According to HSE06-D3(BJ)//r²SCAN+rVV10, the reaction O-H* + Mg(EtCp)2 → O-Mg(EtCp)* + EtCpH (first ligand exchange) on (101) surface of α-cristobalite SiO2 with 4.9 Q³ silanols per nm² (lateral cell size 1.63 nm²) (remark: not checked against measurements; a ligand has slipped in that state) has an adsorption energy before reaction (negative if bound) of -1.09 eV.
At the PBEsol on HSE06 geometries level, Al on Zr's site next to W on Hf's site in HfZrO4 [Pc] (polar orthorhombic phase, Hf and Zr in alternate (001) planes, charge 0, spin 1/2, about C1 symmetry, nucleus: Hf with 7 O at 2.06 to 2.30 Å, 3.44 Å from the atom with the most spin) (remark: hardly checked against measurements for such a metal; the isotropic part lacks core polarization) shows an isotropic ¹⁷⁷Hf hyperfine coupling a of 16.9 MHz and an axial ¹⁷⁷Hf hyperfine coupling b (A∥ = a + 2b) of 0.98 MHz.
At the RPBE//rev-vdW-DF2 level, AlH(CH3)2* on Al/Sc-terminated Al3Sc(111) precovered with 5.2 I*/nm² (lateral cell area: 1.16 nm²) (remark: the same calculation in rev-vdW-DF2 missed its lab check on clean surfaces; an adsorbed state may be short-lived; it binds differently on the clean surface) shows a change in adsorption energy from the clean surface (positive if weaker) of 0.69 eV.
According to DD-RSH-CAM, Y on Mg's site in MgZnSe2 [P-4m2] (an ordered alloy) (remark: a charge may not be stable; a further charge may be stable; this method missed its lab check) has a lowest stable charge of -1 e.
According to rev-vdW-DF2, the reaction SiH2I2* → SiHI2* + H* on Si-terminated PtSi(011) (axes b < a < c) precovered with 3.8 CH3 per nm² (lateral cell area: 1.58 nm²) (remark: this method missed its lab check on clean surfaces' barriers; it binds differently on the clean surface) has an energy of the transition state less that on the clean surface, both relative to the gas of -0.13 eV.
At the DFT (r2SCAN) level, a Ga atom (bonded to 5 O; 3.26 Å from the defect) at interstitial H (charge -1; as a hydroxyl; nearest metals Ga at 2.4 Å, Ga at 2.5 Å, Ga at 2.7 Å, Ga at 3.3 Å and Ga at 3.3 Å) in Ga2O3 in the amorphous phase (remark: such values missed their lab check; a learned potential made the glass; metals trap two of the electrons; includes a lasting rearrangement of the glass) shows a quadrupole coupling C_Q of ⁷¹Ga of 11.3 MHz and a field-gradient asymmetry η of 0.45.
At the DD-PBE0 on HSE06 geometries level, Cl on O's site next to Ga on Al's site in α-Al2O3 [R-3c] (charge 0, spin 1/2, about C1 symmetry, nucleus: Ga with 3 O at 1.90 to 2.03 Å and 1 Cl at 2.43 Å, part of the defect and with the most spin) (remark: this charge is never the stable one; the isotropic part lacks core polarization) shows an isotropic ⁶⁹Ga hyperfine coupling a of 8974 MHz and an axial ⁶⁹Ga hyperfine coupling b (A∥ = a + 2b) of 6.91 MHz.
At the DFT (r2SCAN) level, cubic InAs [F-43m, cubic] (fully relaxed (001)[100] shear deformation) (remark: past the peak, where the crystal may have given way) shows a distance between the In-As neighbours that the load stretches most (at 31.5% shear strain) of 2.714 Å.
According to DFT (r2SCAN), one additional Cl atom incorporated in an amorphous Al60Ti40 matrix (in one cell, at the most stable site, with nearby atoms Ti 2.34, Ti 2.34, Ti 2.45, Ti 2.63, Al 2.66 Å away) (remark: a most stable site has a host atom moved to another place, and a lower one may have been missed; a learned potential made the glass) has a Bader charge of Cl of -1.00 e, a rough partial volume of Cl of 20.6 Å³, a change in the cell's magnetic moment on adding Cl of -1.70 μB and a largest displacement of a host atom (one of Al) of 2.05 Å.
At the DFT (r2SCAN) level, one additional H atom incorporated in an amorphous Ti42C17N41 matrix (mean over sampled cells, zero-point vibrations neglected) (remark: not checked against measurements; for H in metallic glasses such barriers are mostly above the measured ones; a learned potential made the glass) shows an activation energy of permeation (per atom, from H2 gas) of 1.14 eV and an activation energy of diffusion of 1.67 eV.
According to one-shot HSE06 on r²SCAN+rVV10 orbitals and geometries, a free-standing (100) film of 8 cation layers cut from tetragonal (P42/nmc) HfO2 (indexed on a 3.6 × 3.6 × 5.2 Å cell, with 1 × (O replaced by NH) on each face per 37 Å² cell) (remark: this method missed its lab check; it may have no barrier to the lower form; sensitive to the arrangement of H; only metastable; the k-mesh can miss a band edge) has an ionisation energy (from the bulk band edge, mean of both faces) of 7.24 eV.
According to G0W0@ωB97X-D3(BJ)//ωB97X-D3(BJ), gaseous V(O)H (name: hydridooxovanadium) (remark: not checked against measurements) has a binding energy of occupied level 1 (counted from the highest, with levels of like energy grouped) of 8.5 eV, a binding energy of occupied level 2 (counted from the highest, with levels of like energy grouped) of 8.8 eV, a binding energy of occupied level 3 (counted from the highest, with levels of like energy grouped) of 10.1 eV, a binding energy of occupied level 4 (counted from the highest, with levels of like energy grouped) of 10.2 eV, a binding energy of occupied level 5 (counted from the highest, with levels of like energy grouped) of 12.3 eV and a binding energy of occupied level 6 (counted from the highest, with levels of like energy grouped) of 12.5 eV.
According to r²SCAN+rVV10, hydroxyl-terminated monoclinic ZrO2(001) with 7.5 bridging OH/nm², loaded with 1.9 HF/nm² (A = 1.07 nm² per surface cell) has a mean Bader charge before the modification (surface O bonded to 1 H of the added atoms) of -1.25 e, a mean Bader charge after the modification (surface O bonded to 1 H of the added atoms) of -1.27 e, a mean length of the intact back bonds to Zr before the modification (surface O bonded to 1 H of the added atoms) of 1.991 Å and a mean length of the intact back bonds to Zr after the modification (surface O bonded to 1 H of the added atoms) of 2.171 Å.
At the DD-PBE0 level, a substitutional nitrogen impurity (N_O) in an amorphous oxide of Ga and Zn in the atomic ratio 2:1 (remark: a learned potential made the glass; not checked against measurements, and a related check on crystals missed; a single hole may be bound too weakly) shows a standard deviation over sites of the transition level (+1/0) of 0.29 eV, a standard deviation over sites of the transition level (0/-1) of 0.39 eV, a standard deviation over sites of the transition level above valence band (+1/0) of 0.29 eV and a standard deviation over sites of the transition level above valence band (0/-1) of 0.48 eV.
At the PBEsol on HSE06 geometries level, the complex formed by a germanium-on-aluminum substitution and a calcium-on-aluminum substitution in w-AlN (charge -1, spin 1/2, about C1 symmetry, nucleus: N with 3 Al at 1.87 to 1.89 Å and 1 Ge at 2.01 Å, 2.01 Å from the atom with the most spin) (remark: this charge is never the stable one) shows an isotropic ¹⁴N hyperfine coupling a of 64.7 MHz, an axial ¹⁴N hyperfine coupling b (A∥ = a + 2b) of 4.48 MHz, a quadrupole coupling eQVzz/h of ¹⁴N of 1.54 MHz and a net spin on the atom (in its Voronoi cell) of 0.113 electrons.
At the DFT (PBEsol) level, nickel on Al sites in the RuAl(110) / Ti-terminated TiN(111) coincidence interface (solute coverage 1 atom per 1.64 nm², 13:21 coincidence cell, 11.3° rotation, TiN strained 1.7% and -1.2%) (remark: not checked against measurements; an idealized interface, with no sites tried inside the TiN) shows a segregation energy from a substitutional site in bulk RuAl (negative if bound) (most stable site) of -0.38 eV.
According to HISS, the complex formed by a silicon vacancy defect and a vanadium-on-silicon substitution in 4H-SiC (Si(h) and Si(k) sites, total magnetization 2 μ_B (q = -1) and 1 μ_B (q = -2)) (remark: the spin is unsure; a lower electronic state was found; from an extrapolated curve; such barriers missed their lab check, and real ones can be far lower) has a classical capture barrier from the configuration-coordinate curves (electron capture at charge -1) of 0.13 eV.
At the DFT (r2SCAN) level, the Σ3 (111)[1-10] symmetric tilt CSL boundary in CsCl-type NiAl with Ni substituted by Mg (Ni substitutional site, 1.2 Å off the boundary plane, 1 solute/0.57 nm²) (remark: not checked against measurements) shows a segregation energy from a substitutional site in bulk NiAl (negative if bound) of -0.24 eV.
According to rev-vdW-DF2, the reaction Ru(CH2CHCHCH2)(PhEt)* + O* → Ru(CH2CHCHCH2)* + cyclo[C(CH2CH3)(O)CHCHCHCHCH]* on Ru(0001) precovered with 5.0 O per nm² (1.59 nm² cell, PhEt: ethylbenzene) (remark: this method missed its lab check on clean surfaces' barriers; a pose with a barely broken bond is lower; an adsorbed state may be short-lived; the barrier may be far too high, as the path may not begin at the reactant's lowest pose; the barrier may be too low, as DFT didn't follow the whole path; DFT didn't follow the whole path) has an activation barrier from the separately adsorbed reactants of 1.31 eV.
At the B3LYP-D4/C-PCM with 12 explicit outer waters level, the [TiCl3(H2O)3] species in an aqueous medium (doublet state, octahedral geometry) shows a mean bond length from Ti to Cl of 2.428 Å, a mean bond length from Ti to water of 2.106 Å, a number of hydrogen bonds donated to the outer waters of 5 and a number of hydrogen bonds accepted from the outer waters of 5.
According to B3LYP-D4/C-PCM, Si-H bond oxidation by H2O2 in aqueous solution (Si cluster model Si(SiH3)3-H) (no additional explicit waters, 1 M etchant, concerted oxidation) (remark: this method missed its lab check; a closed shell was kept, though an open one is lower; B3LYP-D4 and ωB97M-V disagree, so the saddle may be misplaced) has a Gibbs energy rise at 25 °C (between the two points that set ωB97M-V's barrier) of 126.8 kJ/mol.
According to binary-encounter-Bethe (BEB) theory on G0W0 levels//ωB97X-D3(BJ), gaseous ZrF(NH2) (name: amidofluorozirconium) (remark: not checked against measurements; a ground state's spin is unsure) has a total electron-impact ionization cross section at 50 eV of 9.41 Å², a total electron-impact ionization cross section at 70 eV of 9.81 Å², a total electron-impact ionization cross section at 100 eV of 9.54 Å², a total electron-impact ionization cross section at 200 eV of 7.69 Å², a total electron-impact ionization cross section at 500 eV of 4.61 Å² and a total electron-impact ionization cross section at 1000 eV of 2.82 Å².
At the optB88-vdW//rev-vdW-DF2 level, the surface reaction Si3H8* → SiH3SiH2SiH2* + H* over NiSi(111) (Ni/Si termination) at an iPr-amd coverage of 1.3 per nm² (1.54 nm² cell, iPr-amd: N,N'-diisopropylacetamidinate) (remark: the same calculation in rev-vdW-DF2 missed its lab check on clean surfaces' barriers; getting through the layer probably has a higher barrier) shows a reverse activation barrier from the separately adsorbed products of 1.33 eV and an energy of the transition state relative to the gas-phase reactant of -0.42 eV.
According to DD-r²SCAN, the complex formed by interstitial vanadium and a substitutional gold dopant in diamond cubic Si (total magnetic moment 1 μB for q = +1 and 2 μB for q = 0) (remark: may be a broken-symmetry spin state) has a transition level above valence band (+1/0) of 0.29 eV and a transition level below conduction band (+1/0) of 0.86 eV.
According to LAK + Landauer transport, Ru-for-Al substitution at the (211) twin boundary in θ-CuAl2 (1.36 solute atoms/nm²) (remark: the same calculation in r2SCAN missed its lab check on pure metals' clean boundaries; may include another fault beside the boundary; may not be converged) has a specific resistance added to the clean boundary's of 0.157 fΩ m², a specific resistance of 1.11 fΩ m², a mean electron reflection probability of 50.7 % and a Landauer conductance per area of 0.4592 ×10¹⁵ S/m².
According to hybrid DFT (HSE06), wurtzite ZnO with Co on 16.7% of the cation sites (stress-free, one quasi-random Zn40Co8O48 cell) (remark: not checked against measurements; an electronic state is unsure) has a static permittivity perpendicular to c (at fixed strain) of 8.08 and a static permittivity along c (at fixed strain) of 8.92.
According to r²SCAN+rVV10//rev-vdW-DF2, the surface reaction MoCl4(a) → MoCl3(a) + Cl(a) on the Si termination of Mo3Si(110) in the presence of 8.9 preadsorbed Si atoms per nm² (lateral cell area: 1.35 nm²) (remark: the same calculation in rev-vdW-DF2 missed its lab check on clean surfaces' barriers; no saddle was found on the path) has an energy of the proposed path's top above the adsorbed reactant of 0.08 eV, an energy of the proposed path's top relative to the gas-phase reactant of -2.19 eV and an energy of the proposed path's top less that on the clean surface, both relative to the gas of 0.67 eV.
According to r²SCAN+rVV10, adsorbed Cl2 on bare Pd(111) (coverage 0.95 per nm², reacted: split into 2 × Cl (on Pd), 1 Cl-Cl bond opened) has a nonlocal dispersion term of the adsorption energy of -0.38 eV.
At the DD-PBE0 on HSE06 geometries level, a platinum-on-gallium substitution in 3C-GaP (charge +1, spin 1, about Cs symmetry, nucleus: P with 4 Ga at 2.35 to 2.36 Å, 5.96 Å from the atom with the most spin, mean of 2 alike) (remark: the ground state is unsure; the isotropic part lacks core polarization) shows an isotropic ³¹P hyperfine coupling a of 15.7 MHz and an axial ³¹P hyperfine coupling b (A∥ = a + 2b) of 7.55 MHz.
According to PBEsol at r²SCAN's lattice, the complex formed by an arsenic vacancy defect and a silicon-on-gallium substitution in zinc-blende GaAs (charge 0, Cs symmetry, local vibrational mode: the highest of 3) has a harmonic wavenumber (64-site cell, one k-point) of 303 cm-1.
According to G0W0@ωB97X-D3(BJ)//ωB97X-D3(BJ), gaseous MnCl3 (name: manganese trichloride) (remark: not checked against measurements) has a binding energy of occupied level 13 (counted from the highest, with levels of like energy grouped) of 14.3 eV, a binding energy of occupied level 14 (counted from the highest, with levels of like energy grouped) of 14.4 eV, a binding energy of occupied level 15 (counted from the highest, with levels of like energy grouped) of 14.8 eV, a binding energy of occupied level 16 (counted from the highest, with levels of like energy grouped) of 15.1 eV, a binding energy of occupied level 17 (counted from the highest, with levels of like energy grouped) of 15.4 eV and a binding energy of occupied level 18 (counted from the highest, with levels of like energy grouped) of 25.0 eV.
At the level of a collision-limit estimate on ωB97M(2)//PBE0-D3(BJ), the gas-phase reaction WOF4(NCMe) → WOF4 + MeCN (NCMe: acetonitrile) (remark: not checked against measurements) shows a log10 of an upper bound on the high-pressure rate constant in s⁻¹ (200 °C) of 8.7, a log10 of an upper bound on the high-pressure rate constant in s⁻¹ (300 °C) of 10.2 and a log10 of an upper bound on the high-pressure rate constant in s⁻¹ (400 °C) of 11.2.